compound  symmetry  case  theory  elastic modulus C44 [GPa]  observed
Hg2SSe  No. 166  same cell size and shape as Pb2SSe  PBE  -1.70  -
Mo  -  -  PBE  98.75  C44 = 110 GPa (bcc)